When lanthanum ruthenium telluride (La$_{5}$RuTe$_{2}$) in Pbam, #55 is calculated with r²SCAN+rVV10, the interband ε2 (0.5 eV) is 102, the interband ε2 (0.75 eV) is 54, the interband ε2 (1 eV) is 35, the interband ε2 (1.25 eV) is 23, the interband ε2 (1.5 eV) is 16 and the interband ε2 (2 eV) is 13.
We ran DFT (r2SCAN) on WNi4Ru in F-43m and found that its interband ε2 (0.5 eV) is 160, its interband ε2 (0.75 eV) is 88, its interband ε2 (1 eV) is 51, its interband ε2 (1.25 eV) is 55, its interband ε2 (1.5 eV) is 58 and its interband ε2 (2 eV) is 36.